compound, symmetry, method, remark, effective mass of electrons [m_e]
SrGeSe2, Cm, r2SCAN-L, -, 0.55
Li2CdSiSe2Te2, "Fmm2, #42", PBEsol, doubtful, 0.24
Hg2Zn4TeSSe4, "C2, #5", HISS, -, 0.12
Y3Ag3ZrTe8, R-3m, r2SCAN, -, 0.52